| Compound | Symmetry | System | Method | Remark | Result | measured |
|---|---|---|---|---|---|---|
| Zn4Mg3O7 | C2 | neutral Mg vacancy (site 2 of 2), 28-atom simulation cell | r2SCAN | - | calculated largest spacing between adjacent energy levels near the Fermi level 2.137 eV; calculated HOMO-LUMO gap 0.000 eV | - |
| ScIn2AlN4 | Amm2 | Zr substituting for Sc, 1 in 4 | r2SCAN | - | calculated largest spacing between adjacent energy levels near the Fermi level 1.552 eV; calculated HOMO-LUMO gap 0.000 eV | - |
| ordered CsBr0.6I0.4 | C2/m | Se dopant on an I site, 1 of 6 replaced | HSE06 | - | calculated largest spacing between adjacent energy levels near the Fermi level 2.446 eV; calculated HOMO-LUMO gap 1.620 eV; net spin magnetisation per cell 1 μ_B | - |
| In2Ba3O4S2 | I4/mmm | neutral O vacancy, 33-atom simulation cell | HSE06 | - | calculated largest spacing between adjacent energy levels near the Fermi level 1.043 eV; calculated HOMO-LUMO gap 1.043 eV | - |
| LaCN2F | Cmcm | - | HSE06 | - | calculated largest spacing between adjacent energy levels near the Fermi level 3.973 eV; calculated HOMO-LUMO gap 3.973 eV | - |
| Sn2HfBa3O9 | P-3m1 | vanadium dopant on a Sn site, 1 of 6 replaced | r2SCAN+D3(BJ) | doubtful: the run may have ended in a false, metastable or unconverged electronic or spin state | calculated largest spacing between adjacent energy levels near the Fermi level 1.941 eV; calculated HOMO-LUMO gap 0.000 eV | - |
| W3Se2Te4 | P3m1 | Sb dopant on a Se site (site 2 of 2), 1 of 8 replaced | LDA | - | calculated largest spacing between adjacent energy levels near the Fermi level 0.603 eV; calculated HOMO-LUMO gap 0.000 eV | - |
| GaIn2P2As | Cm | - | HSE06 | - | calculated largest spacing between adjacent energy levels near the Fermi level 1.191 eV; calculated HOMO-LUMO gap 1.191 eV | - |
| Al2Ga3P2As3 | C2 | Ge dopant on a Ga site (next to 2 As and 2 P), Ge doping level: 16.7% | TASK | - | calculated largest spacing between adjacent energy levels near the Fermi level 1.776 eV; calculated HOMO-LUMO gap 0.000 eV | - |
| Cd6SSe3Te2 | Pm | - | M08-SO | - | calculated largest spacing between adjacent energy levels near the Fermi level 2.418 eV; calculated HOMO-LUMO gap 2.418 eV | - |
| TiSi7C8 | Cm | neutral C vacancy (site 1 of 8), 32-atom simulation cell | DD-RSH-CAM | - | calculated largest spacing between adjacent energy levels near the Fermi level 1.246 eV; calculated HOMO-LUMO gap 0.354 eV | - |
| ordered In0.5Al0.5P | Pmm2 | - | DD-RSH-CAM | - | calculated largest spacing between adjacent energy levels near the Fermi level 2.437 eV; calculated HOMO-LUMO gap 2.437 eV | In0.5Al0.5P (alloy, F-43m): smallest direct gap 2.61 eV (film, 6e+17 carriers per cm³, p-type cladding layer in laser structure, photoreflectance) |
| NaSrCuF6 | P312 | - | HISS | doubtful | calculated largest spacing between adjacent energy levels near the Fermi level 5.077 eV | - |
| AlGa2As3 | R3 | Si dopant on an Al site (site 1 of 2), 1 of 8 replaced | HSE06 | - | calculated largest spacing between adjacent energy levels near the Fermi level 1.453 eV; calculated HOMO-LUMO gap 0.000 eV | - |
| InSc5Y2N8 | P4/mmm | neutral In-on-Sc antisite defect (site 2 of 2), 32-atom simulation cell | r2SCAN | - | calculated largest spacing between adjacent energy levels near the Fermi level 0.918 eV; calculated HOMO-LUMO gap 0.918 eV | - |
| CdK4Br6 | R-3c | neutral Br vacancy, 44-atom simulation cell | LDA | - | calculated largest spacing between adjacent energy levels near the Fermi level 2.328 eV; calculated HOMO-LUMO gap 0.140 eV | - |
| chalcopyrite AlCuSe2 | - | Cd dopant on a Cu site, 1 of 10 replaced | HSE06 | - | calculated largest spacing between adjacent energy levels near the Fermi level 2.007 eV; calculated HOMO-LUMO gap 0.000 eV | undoped AlCuSe2 (chalcopyrite, I-42d): band gap 2.67 eV (298 K) |
| Ge3Si | I-42d | - | HSE06 | - | calculated largest spacing between adjacent energy levels near the Fermi level 1.189 eV; calculated HOMO-LUMO gap 1.189 eV | - |
| InBi2S4Cl | C2/m | - | AM05 | - | calculated largest spacing between adjacent energy levels near the Fermi level 1.641 eV; calculated HOMO-LUMO gap 1.641 eV | - |
| Al2PSb | R3m | - | HSE06 | - | calculated largest spacing between adjacent energy levels near the Fermi level 1.035 eV; calculated HOMO-LUMO gap 1.035 eV | - |
| ScYN2 | C2 | - | HSE06 | - | calculated largest spacing between adjacent energy levels near the Fermi level 0.999 eV; calculated HOMO-LUMO gap 0.999 eV | - |
| Al4In2P5Sb | Cm | - | DD-r2SCANH | - | calculated largest spacing between adjacent energy levels near the Fermi level 1.162 eV; calculated HOMO-LUMO gap 1.162 eV | - |
| Ba2PbB6O12 | R-3 | neutral Pb interstitial, 42-atom cell | DD-RSH-CAM | - | calculated largest spacing between adjacent energy levels near the Fermi level 2.807 eV; calculated HOMO-LUMO gap 2.807 eV | - |
| CoSb2-type IrN2 | - | Cl dopant on a N site (site 2 of 2), 1 of 32 replaced | HSE06 | - | calculated largest spacing between adjacent energy levels near the Fermi level 0.643 eV; calculated HOMO-LUMO gap 0.643 eV | - |